Simulation summary

| crystal | symmetry | case | theory | electron affinity [eV] |
|---|---|---|---|---|
| cubic TlCl(001) | Fm3̄m, no. 225 | 9.8 Å thick layer | PBEsol | 2.88 |
| VGeO4 | Cmmm | (010) surface, 6.4 Å film | PBE | 5.23 |